Computed values

According to PBEsol ΔSCF on r2SCAN geometries, a missing N atom in c-BN (charge +3, atom: N with 4 B at 1.46 to 1.64 Å, 2.5 Å from the defect) (remark: such values missed their lab check) has a binding-energy shift of the N 1s photoemission peak from its position in the defect-free material of 2.12 eV.
At the r2SCAN level, yttrium and molybdenum co-doped ZrO2, antipolar orthorhombic phase (Pbca), at 12.5% and 6.25% of cation sites, respectively (stress-free, one quasi-random Zr26Y4Mo2O64 cell) (remark: not checked against measurements) shows a pseudocubic lattice parameter, shortest axis of 5.080 Å, a bpc (apc ≤ bpc ≤ cpc) of 5.123 Å and a pseudocubic long-axis length of 5.290 Å.
At the PBE0-D3(BJ) on r2SCAN+rVV10 geometries level, one triplet O2 molecule in amorphous silicon oxycarbide with 9% C and no H (modelled as Si42C10O64) (at one cell's bottleneck, in a ring of 9 Si and 9 O atoms, centred 2.45 Å from the nearest atom of the undisturbed glass, closest contact O to O 2.53 Å) (remark: not checked against measurements; the glass is a bond-switching model; the search can miss sites where the gas takes an electron or reacts) shows an activation energy for permeation, from the gas phase to the top of the easiest path through the glass of 0.20 eV and a bottleneck energy of the easiest diffusion path through the glass, relative to the most stable site of 0.40 eV.
At the rev-vdW-DF2 level, Al(C2H5)2Cp adsorbed on Al-terminated γ-TiAl(110) (remark: this method missed its lab check on binding energies; some starts fell apart, so it may be short-lived) shows a G_ads (harmonic), 10 Pa, 200 °C of 0.30 eV, a G_ads (harmonic), 10 Pa, 300 °C of 0.61 eV and a G_ads (harmonic), 10 Pa, 400 °C of 0.91 eV.
At the DD-PBE0 on HSE06 geometries level, a vacancy of Ge in zinc-blende SiGe (F-43m) (an ordered alloy, charge -1, spin 1/2, about Cs symmetry, nucleus: Ge with 4 Si at 2.40 to 2.42 Å, 6.26 Å from the atom with the most spin) (remark: a lower, rearranged state exists; the state is in doubt; the ground state is unsure; the isotropic part lacks core polarization) shows a ⁷³Ge Fermi contact hyperfine interaction of -2.95 MHz and an anisotropic ⁷³Ge hyperfine coupling constant b (A∥ = a + 2b) of -0.90 MHz.
At the RPBE//rev-vdW-DF2 level, the reaction Mo(Cp)* + H* → Mo* + CpH* on Mo(110) (remark: this method puts whole depositions too far uphill) shows an energy of reaction with all species adsorbed separately of 0.51 eV.
At the rev-vdW-DF2 level, the band of the symmetric N-H stretch of weakly hydrogen-bonded NH2 bonded to Si (one mode per cell) at the reacting site after the step N-H* + MoO2Cl2 → N-MoO2Cl* + HCl on Si(100)-2×1 saturated with one NH2 and one H per dimer (NH2 groups aligned on one side of the row) (1.2 nm² cell) (remark: the product may have lower forms) shows an average bond length for the stretching mode of 1.020 Å.
According to transition-state theory on ωB97M-V//r2SCAN+rVV10, dichlorobis(cyclopentadienyl)hafnium adsorbed on a full inhibitor layer of acetylacetone (enol) (bound by Hacac + NH2* → C5H7O2* + NH3; 3.4 per nm²), less one molecule per cell, on non-crystalline Si3N4 with 4.3 surface NH2 and 4.3 surface NH per square nanometer (1.16 nm² cell, gas at 10 Pa) (remark: not checked against measurements; one patch of a glass that a learned potential made; the slab has a lower form; with estimated vibrations) has a log10 θ_mol,eq (fractional, non-reactive) at 250 °C of -3.9.
According to optB86b-vdW, an antiparallel PtSe2 homobilayer with the stacking sequence AbC AcB (sites lettered from the bottom, anions in capitals) (remark: not checked against measurements) has a ΔV (top vacuum − bottom vacuum) of 84.3 mV, an interlayer shear phonon frequency with the layers treated as rigid of 18.2 1/cm, a rigid-layer LBM frequency of 27.4 1/cm and a difference in mean electrostatic potential at the atomic sites (upper layer minus lower) of 71.7 mV.
At the r2SCAN-D4//PBE0-D3(BJ) level, the gas-phase reaction Al(NEt2)3 + H2S → Al(NEt2)2(SH) + HNEt2 (remark: not checked against measurements) shows a reaction enthalpy at 298 K of -32.4 kJ/mol.
According to ωB97M-V/SMD//B3LYP-D4, the aqueous cleavage of the B-N bond of B(OH)2-NHBH2 (a cluster model of boron nitride) by OH⁻ (3 further explicit waters, etchant at 1 mol/L, associative path) (remark: this method missed its lab check; the change with temperature is unreliable) has a Gibbs free energy barrier at 80 °C (largest rise from the reactants or any preceding minimum) of 86.3 kJ/mol and a log10 of the per-bond transition state theory rate in s⁻¹ at 80 °C in 1 M etchant of 0.1.
At the HSE06 (relaxed in HSE06) level, O-vacancy defect in a-In-Ga-Zn-O of metal composition In:Ga:Zn = 2:3:1 (atomic) (174-atom sample no. 2, Fermi level at the conduction band minimum, against ½O2) (remark: a learned potential made the glass; not checked against measurements) shows a lowest defect formation energy over all sites, charge state +2 of 1.84 eV and a lowest defect formation energy over all sites, charge state 0 of 2.25 eV.
At the ωB97M-V/SMD//B3LYP-D4 level, the intermediate in the aqueous cleavage of the Si-N bond of Si(NHSiH3)2(OH)-NHSiH3 (a cluster model of silicon nitride) by F⁻ with NH4⁺ (3 further explicit waters, etchant at 1 mol/L, its parts already together, associative path; at this point: adduct) shows a Wiberg bond index (WBI) for the Si-N bond to the departing group of 0.41, an intrinsic atomic orbital (IAO) charge on the Si center of 1.78 e, a net atomic charge of the leaving N from IAO population analysis of -0.95 e and a Wiberg index of the Si–F bond just formed of 0.45.
According to PBEsol on rescaled r2SCAN geometries, a free-standing 2.36 nm thick (001) film of niobium arsenide (NbAs) (I41md) (16 atomic layers, unlike faces with the top one Nb-terminated) has a density of states at the Fermi level of 0.361 states/(eV atom).
According to ωB97M-V//ωB97X-D3(BJ), the WCl2Br2 + Br channel of gas-phase WCl2Br3 dissociation (remark: not checked against measurements) has a D_0 of 1.86 eV.
According to r2SCAN+rVV10, a shorted capacitor of polar (Pca21) HfO2 (001) between Ta-ended TaN(111) electrodes (8 cation planes thick, rock-salt TaN strained to fit the film, abrupt single-domain model, polarization counted from cubic fluorite, at the interface that the polarization points toward) (remark: not checked against measurements; an electrode reconstructed) has an interfacial separation (outermost film cations to first electrode plane) of 2.55 Å, a vertical buckling in the electrode's terminating layer at the interface of 0.34 Å, a Q_Bader/A of the electrode's nearer half of 1.31 e/nm², an average net Bader charge of the outermost O in the film of -1.33 e and a maximum O–cation rumpling at the film's termination (positive for O outward) of 1.22 Å.
At the ωB97M-V/SMD//B3LYP-D4 level, the aqueous cleavage of the In-N bond of In(OH)2(H2O)-NHIn(OH)2(H2O) (a cluster model of InN) by HCl (3 further explicit waters, etchant at 1 mol/L, its parts already together, a path on which the metal first binds the new group) (remark: this method missed its lab check; no saddle was found, so a constrained structure stands in for it; includes the metal's uptake of water; the metal may hold too few waters; forms with a further bridge, which can be much lower, were left out) shows an electronic energy change from the separated reactants to the first transition state (forming the In-Cl bond) of -131.0 kJ/mol.
At the RPBE//rev-vdW-DF2 level, C2H5* → C2H4* + H* on the Si-terminated Mo3Si(110) surface (remark: not checked against measurements) shows an energy of reaction with all species adsorbed separately of 0.97 eV.
At the LAK on r2SCAN geometries level, an H atom (of a hydroxyl; nearest O at 0.978 and 2.04 Å; its O has Ga at 2.07 Å (which has 5 O), In at 2.24 Å (6 O), In at 2.26 Å (6 O)) at interstitial H (charge +1; as a hydroxyl; nearest metals In at 2.4 Å, Ga at 2.5 Å, In at 2.6 Å, Ga at 3.0 Å and Ga at 3.4 Å) in amorphous ternary oxide containing indium and gallium in a mole ratio of 1 to 5 (remark: such values missed their lab check, which had only other elements; a learned potential made the glass) shows a C_Q (e²qQ/h) of ²H of 0.258 MHz and a ηQ of 0.04.
According to B3LYP-D4/C-PCM, the wet-etch step in which aqueous OH⁻ breaks the Si-O bond of the SiO2 cluster model Si(OH)3-OSiH3 (3 further explicit waters, etchant at 1 mol/L, associative path) (remark: this method missed its lab check) has a free energy difference at 25 °C between the two points that fix the ωB97M-V barrier (upper minus lower) of 70.5 kJ/mol.
At the PBEsol level, wurtzite AlN co-doped with Mg (16.7% of cation sites) and Zr (16.7% of cation sites) ((0001) film at -1% biaxial strain, one quasi-random Al32Mg8Zr8N48 cell) (remark: the same calculation in r2SCAN+rVV10 missed its lab check) shows a thickness-extensional coupling factor squared, k_t² of 14.7 %.
According to optB88-vdW//rev-vdW-DF2, the reaction Ti(CH3CH(CH3)OH)(CH3CH(CH3)O)2(NH)* → Ti(CH3CH(CH3)O)2(NH)* + CH3CH(CH3)OH* on N/Ti-terminated TiN(100) (remark: this method puts whole depositions too far uphill) has an energy of reaction with all species adsorbed separately of 0.50 eV.
According to a mean-field microkinetic model on RPBE//rev-vdW-DF2 (worse than guessing on published processes), Rh(CH2CHCH2)3/AlH(CH3)2 thermal ALD of RhAl (Rh(CH2CHCH2)3 dosed first) on Al/Rh-terminated RhAl(110) (doses: 10 Pa for 2 s then 100 Pa for 10 s, with 5 s purges) (remark: this model missed its lab check; the model has no sink for the precursor's carbon, so any that stays limits growth; the cycles deposit an excess of the co-reactant's metal, with solid C favoured; the co-reactant alone keeps depositing its own metal) has a net Al growth per cycle at 400 °C of 7.4 atoms/nm² and a net Rh growth per cycle at 400 °C of 0.00 atoms/nm².
At the transition-state theory on optB88-vdW//r2SCAN+rVV10 (no better than guessing on published processes) level, the initial uptake of tricarbonyl(trimethylenemethane)ruthenium after the inhibitor butylphosphonic acid (100 Pa; a layer with a one-molecule gap in each cell wherever it stays) on bare Ru(0001) as against amorphous SiO2 with 4.1 × 10¹⁴ OH/cm² (precursor at 10 Pa) (remark: r2SCAN+rVV10 missed its lab check on sticking probabilities; first steps on ideal surfaces, not a film's selectivity; one patch of a glass that a learned potential made; the reference surface relaxed to a lower form; the slab has a lower form; this approach missed its lab check on selectivity; uptake on Ru(0001) is rough; uptake on SiO2 may be too high) shows a lg of the substrate-to-substrate uptake rate ratio, Ru(0001) divided by SiO2, T = 150 °C of -10.8 and a lg of the substrate-to-substrate uptake rate ratio, Ru(0001) divided by SiO2, T = 250 °C of -8.6.
At the PBE0-D3(BJ)//ωB97X-D3(BJ) level, gaseous GeF2 (name: difluorogermylene) (remark: not checked against measurements) shows an adiabatic ionization potential of 11.42 eV, a vertical electron affinity (VEA) of 0.66 eV, an adiabatic electron affinity Eea of 0.82 eV and a vertical detachment energy of the anion of 0.98 eV.
At the harmonic transition-state theory on RPBE//rev-vdW-DF2 level, the surface reaction MoO(NH3)(ads) → MoO(ads) + NH3(ads) on Mo/N-terminated β-Mo2N(001) (remark: the program warned about an electronic state) shows a 300 °C reverse rate constant per site at unit coverages, log10(k/s⁻¹) of 5.3.
At the rev-vdW-DF2 level, CH3CH(CH2)NC(CH2)N(ads) on NiSi(111) with Ni/Si termination (remark: this method missed its lab check) shows a formation energy referenced to gas-phase CH4, NH3 and H2 of 3.59 eV.
At the ωB97X-D3(BJ) level, the homogeneous gas reaction in which TaF5 and SiH2Cl2 swap ligands to yield TaHF4 and SiHCl2F shows a length of the newly formed Ta–H bond in the first product of 1.75 Å, a Ta–H Mayer bond order in the first product (new bond) of 0.98, a Hirshfeld charge of Ta in the first product of 0.94 e, a d(Si–F) of the new bond in the second product of 1.59 Å, a Mayer bond order of the new Si-F bond in the second product of 1.15 and a Si Hirshfeld charge (product 2) of 0.43 e.
According to ωB97X-D3(BJ), gaseous Cu(allyl)2 (name: bis(allyl)copper) has a zero point energy (ZPE) of 3.758 eV.
At the PBEsol level, 6-atom Ni cluster on the Ti(0001) surface (lowest flat-lying form) (remark: the program warned about an electronic state; the slab's magnetism may be an artefact) shows a shortest Ni-Ni internuclear distance in the cluster of 2.50 Å, a minimum distance to surface Ti atoms of 2.28 Å, a cluster-projected net spin moment, Hirshfeld scheme of 0.0 μ_B and a cluster/support interaction energy with the isolated cluster kept at its adsorbed geometry (positive for attraction) of 23.75 eV.
According to a collision-limit estimate on ωB97M(2)//PBE0-D3(BJ), the gas-phase reaction MnH(CO)5 → Mn(CO)5 + H (remark: not checked against measurements) has an upper bound on log10(k∞/s⁻¹) at 200 °C of -15.1, an upper bound on log10(k∞/s⁻¹) at 300 °C of -9.5 and an upper bound on log10(k∞/s⁻¹) at 400 °C of -5.6.
At the rev-vdW-DF2//r2SCAN+rVV10 level, (cyclopentadienyl)tris(dimethylamido)hafnium adsorbed on a full inhibitor layer of bis(dimethylamino)dimethylsilane (bound by SiMe2(NMe2)2 → SiC6H17N2* + ½ H2; 1.9 per nm²) on Ru (0001), bare (1.57 nm² cell) (remark: not checked against measurements) shows an energy of molecular adsorption, with negative values meaning bound of -0.66 eV.